DFT results

With r2SCAN+rVV10, we obtain for the reaction Nb-O + H2S → Nb-SH + H-O of one molecule with one Nb-O bond in amorphous-phase Nb₂O₅ (one typical scissile bond of 1.94 Å in the bare host, first coordination shell of the Nb to be attacked: 7 O, of the leaving O: 2 Nb subtending 166°) (remark: a learned potential made the glass) an atoms-in-molecules (AIM) charge on the Nb undergoing attack of 2.83 e and a Bader charge on the leaving O atom of -1.12 e.